Simulation summary

crystal & space group & functional & remark & result \\
\hline
hexagonal La$_{3}$PdAl$_{3}$Ge$_{2}$ & P$\bar{6}$2m & r2SCAN & - & EFG V$_{zz}$ (Ge) -14.5 ×10²¹ V/m²; quadrupole asymmetry parameter for germanium 0.00; magnitude of C$_{Q}$(Ge) 68.6 MHz; maximum germanium nuclear quadrupole resonance (NQR) frequency 11.4 MHz \\
monoclinic K$_{2}$PbMgCl$_{6}$ & P2$_{1}$/c & r2SCAN+rVV10 & - & 3p-projected electron count per K site in the occupied bands 6.0; centroid of the occupied K 3p PDOS (E$_{VBM}$ = 0) -11.52 eV; 6s-projected electron count per Pb site in the occupied bands 2.0; centroid of the occupied Pb 6s PDOS (E$_{VBM}$ = 0) -5.60 eV; 6p-projected electron count per Pb site in the occupied bands 1.2; 3p-projected electron count per Cl site in the occupied bands 5.7 \\
triclinic C$_{20}$H$_{34}$N$_{2}$NiO$_{10}$ & P$\bar{1}$ & r2SCAN+rVV10 & - & effective mass of electrons 32.00 mₑ \\
monoclinic Ni$_{4}$Ge$_{3}$Si & P2$_{1}$/m & r2SCAN & metallic, and in good metals electrons carry most of the heat & PBEsol Wiedemann-Franz electronic thermal conductivity κ$_{el}$ at 300 K 69 W/m-K; B/G 2.07; P-wave velocity V$_{P}$ 5.77 km/s; v$_{t}$ 3.12 km/s; Debye-averaged speed of sound 3.49 km/s; Debye temp. 442 K; minimum lattice thermal conductivity 1.2 W/m-K \\
monoclinic Pd$_{4}$Pt$_{5}$Zn$_{2}$ & C2/m & r2SCAN & - & product of resistivity and electron mean free path along the least favourable axis 18.7 ×10⁻¹⁶ Ω m² \\
orthorhombic BaLaSi$_{2}$ & Cmcm & r2SCAN & - & 3p-projected electron count per Si site in the occupied bands 3.1; silicon 3p band centre (filled states only, Fermi level at zero) -2.66 eV \\
tetragonal MoFeCo$_{6}$ & P4/mmm & r2SCAN & - & 4d-projected electron count per Mo site in the occupied bands 5.4; molybdenum 4d band centre (filled states only, Fermi level at zero) -3.70 eV; 3d-projected electron count per Fe site in the occupied bands 6.7; iron 3d band centre (filled states only, Fermi level at zero) -3.24 eV; 3d-projected electron count per Co site in the occupied bands 7.8; cobalt 3d band centre (filled states only, Fermi level at zero) -2.49 eV \\
monoclinic Tl$_{3}$LaTm$_{2}$Se$_{6}$ & C2/m & HSE06 & 4f levels left out & calculated band gap E$_{g}$ 1.8 eV \\